Computed values

At the RPBE on rescaled r2SCAN geometries level, a free-standing 3.05 nm thick (112) film of Al3Hf [I4/mmm] (D022 structure, 13 atomic layers) (remark: this method missed its lab check on elements' work functions) shows a work function of 3.90 eV.

According to r2SCAN on rescaled PBEsol geometries, a freestanding 1.19-nm-thick (0001)-oriented thin film of hexagonal cobalt metal (Co) [P63/mmc] (6 atomic planes, ordered array of 9.6 H adatoms per nm² on the upper surface) (remark: this method missed its lab check on elements' work functions) has an average work function of the top and bottom surfaces of 4.92 eV.

At the DFT (r2SCAN) level, an unsupported nanowire of diameter 0.58 nm with its axis along [2-1-10], made of trigonal Al3Pd2 [P-3m1] (wire stoichiometry Al4Pd3, 7 atoms in the 1D unit cell) (remark: this method missed its lab check on elements' work functions) shows a work function of 4.28 eV.

At the rev-vdW-DF2//r2SCAN+rVV10 level, N-covered Rh(100) at a coverage of 3.5 N atoms/nm², starting from the clean surface (lateral cell area of 1.15 nm²) (remark: r2SCAN+rVV10 missed its lab check on level shifts) shows a work function of 5.53 eV and a work function change relative to the unmodified surface of 0.15 eV.

According to rev-vdW-DF2, 1,5-cyclooctadiene adsorbed as an adlayer on Ir(100) (1.86 nm² cell, cod: 1,5-cyclooctadiene) has a work function at a coverage of 0.5 per nm² of 5.07 eV, a Bader net charge per adsorbed species (mean) at 0.5/nm² of -0.09 e, a work function at a coverage of 1.1 per nm² of 4.56 eV, a Bader net charge per adsorbed species (mean) at 1.1/nm² of -0.16 e, a work function at a coverage of 1.6 per nm² of 4.22 eV and a Bader net charge per adsorbed species (mean) at 1.6/nm² of -0.23 e.

At the rev-vdW-DF2//r2SCAN+rVV10 level, restructured C54 TiSi2(001) with 5.1 F nm⁻² adsorbed on the initially bare surface (lateral cell area of 1.57 nm²) (remark: a rebuilt layer, which a real surface needn't reach) shows a work function of 6.09 eV and a work function change relative to the unmodified surface of 1.51 eV.

According to RPBE on rescaled r2SCAN geometries, a freestanding 1.91-nm-thick (100)-oriented thin film of cubic osmium monosilicide (OsSi) [Pm-3m] (13-layer slab, Si-terminated on both sides) (remark: this method missed its lab check on elements' work functions) has a work function of 5.10 eV.

At the RPBE on rescaled r2SCAN geometries level, an unsupported nanowire of diameter 0.61 nm with its axis along [100], made of orthorhombic Ru2Si [Pnma] (wire stoichiometry Ru8Si4, 12 atoms in the 1D unit cell) (remark: this method missed its lab check on elements' work functions) shows a work function of 4.43 eV.

At the DFT (r2SCAN) level, a freestanding 0.42-nm-thick (100)-oriented thin film of orthorhombic AlCu3 [Pmmn] (2 atomic planes thick, axes chosen so that a is shorter than b) (remark: this method missed its lab check on elements' work functions) shows a work function of 4.72 eV.

At the RPBE//r2SCAN+rVV10 level, S-covered Nb(110) at a coverage of 4.3 S atoms/nm², starting from the clean surface (lateral cell area of 0.92 nm²) (remark: r2SCAN+rVV10 missed its lab check on level shifts) shows a work function of 4.82 eV and a work function change relative to the unmodified surface of 0.44 eV.

According to rev-vdW-DF2, CH-covered Al-terminated Ni2Al3(10-11) (simulation cell of 1.21 nm² in the surface plane) has a work function at a coverage of 0.8 per nm² of 3.75 eV, a Bader net charge per adsorbed species (mean) at 0.8/nm² of -2.29 e, a work function at a coverage of 4.1 per nm² of 3.44 eV, a Bader net charge per adsorbed species (mean) at 4.1/nm² of -2.25 e, a work function at a coverage of 5.0 per nm² of 3.51 eV and a Bader net charge per adsorbed species (mean) at 5.0/nm² of -2.20 e.

According to rev-vdW-DF2//r2SCAN+rVV10, initially bare ZrN(100), after adsorbing 1.2 I per nm² (0.84 nm² cell) has a work function of 4.10 eV and a work function change relative to the unmodified surface of 1.38 eV.